Calculated properties

Calculations on Ni2Co2Cr [C2/m, No. 12] with PET-OMat-S (machine-learned potential) yield a shear modulus (Hill average) of 107.1 GPa, a Young's modulus (Hill average) of 266.1 GPa, a highest zone-centre vibration of the computed cell of 265.6 cm⁻¹, an energy of mixing from CrCo4 and CrNi4 in the I4/m structure of 15.77 meV/atom, a Poisson's ratio (Hill average) of 0.242 and a longitudinal speed of sound in a polycrystal of 5.971 km/s. With PET-OMAD-S (machine-learned potential), we obtain for Cu3RbSe2 [P-3m1, No. 164] a shear modulus (Hill average) of 10.32 GPa, a Young's modulus (Hill average) of 26.05 GPa, an elastic constant C11 of 41.20 GPa, an elastic constant C12 of 13.59 GPa, an elastic constant C13 of 13.38 GPa and an elastic constant C33 of 17.25 GPa. With SevenNet-0 (machine-learned potential), we obtain for Ti6AlIn2N3 [C2/m] a shear modulus (Hill average) of 52.56 GPa, a Young's modulus (Hill average) of 140.5 GPa, a highest zone-centre vibration of the computed cell of 511.7 cm⁻¹, an energy of mixing from Ti2InN and Ti2AlN in the R-3m structure of -1.321 meV/atom, a Poisson's ratio (Hill average) of 0.336 and a longitudinal speed of sound in a polycrystal of 6.093 km/s. With PET-MAD-S 1.6+D3(BJ) (machine-learned potential), we obtain for MgCaSi [F-43m, No. 216] a shear modulus (Hill average) of 32.51 GPa, a Young's modulus (Hill average) of 80.23 GPa, an elastic constant C11 of 111.2 GPa, an elastic constant C12 of 19.79 GPa, an elastic constant C44 of 25.82 GPa and a Poisson's ratio (Hill average) of 0.234. With MACE-MPA-0 (machine-learned potential), we obtain for AgIn2Sc3Se8 [R3m, No. 160] a shear modulus (Hill average) of 14.69 GPa, a Young's modulus (Hill average) of 40.21 GPa, an elastic constant C11 of 73.62 GPa, an elastic constant C12 of 37.41 GPa, an elastic constant C13 of 39.27 GPa and an elastic constant C33 of 82.57 GPa. With PBEsol+U, we obtain for WSrF6 [P312, No. 149] a shear modulus (Hill average) of 10.21 GPa, a Young's modulus (Hill average) of 27.21 GPa, an elastic constant C11 of 29.66 GPa, an elastic constant C12 of 19.85 GPa, an elastic constant C13 of 26.96 GPa and an elastic constant C33 of 58.09 GPa. With PET-OMAD-S (machine-learned potential), we obtain for In2Al2PBi3 [R3m] a shear modulus (Hill average) of 15.06 GPa, a Young's modulus (Hill average) of 40.35 GPa, an elastic constant C11 of 59.59 GPa, an elastic constant C12 of 30.75 GPa, an elastic constant C13 of 30.06 GPa and an elastic constant C33 of 79.34 GPa. With SevenNet-0 (machine-learned potential), we obtain for Nb2PbSrO8 [C2/m, No. 12] a shear modulus (Hill average) of 19.60 GPa, a Young's modulus (Hill average) of 51.06 GPa, a Poisson's ratio (Hill average) of 0.302, a longitudinal speed of sound in a polycrystal of 3.846 km/s, a transverse speed of sound in a polycrystal of 2.047 km/s and an elastic Debye temperature of 259.8 K.